Formula & Symmetry & System & Method & Result \\
\hline
ZrNbSe4 & P2/m & - & rev-vdW-DF2 & formation energy -1.1 eV per atom \\
BaSr$_2$O$_3$ & P$\bar{3}$m1 & K$_\text{Sr}$ & r2SCAN, against HSE06's band edges & acceptor level position above E$_v$ 0.86 eV; depth of the deepest CTL from the closest band edge 0.86 eV \\
BaW2O6 & C2/m & - & HSE & electron complexity factor (HSE06) 5; HSE06 electron effective mass along the lightest direction 1.48 m₀; HSE06 conduction-band effective mass in the heavy-mass direction 24.51 m₀; smallest HSE06-calculated vertical energy difference between the electron band and the next band near the CB edge 0.52 eV; assured electron complexity factor (HSE06) 3.9; assured HSE06 electron DOS effective mass 5.41 m₀ \\
β-NaFeO2-type cadmium germanium nitride & - & - & r2SCAN+rVV10 & bulk modulus K 167 GPa \\
ZrNb3C4 & Cmmm & - & r²SCAN & bulk modulus K 291 GPa \\
Zr$_8$C$_4$O$_3$ & C2/m & - & r²SCAN & Wulff shape elongation 1.07; degree of flatness of the equilibrium particle shape 1.03; mean specific surface energy of the Wulff polyhedron 1.714 J m⁻²; ΔE$_f$ (5 nm particle) -1.514 eV per atom; sphericity (Wulff construction) 0.85 \\
Mn3N & P6322 & double counting: fixed, kelvin: 600 & r2SCAN+DMFT at 600 K with a fixed double counting, paramagnetic & DMFT bandgap E$_g$ in the PM phase 0.0 eV; largest long-lived local moment along one axis in paramagnetic DMFT 2.91 Bohr magnetons; maximum instantaneous local moment along a single axis (DMFT) 3.28 Bohr magnetons \\
Pd$_5$TlSi & P4/mmm & - & r²SCAN & shear modulus of elasticity 51 GPa; Young's modulus of elasticity 138 GPa \\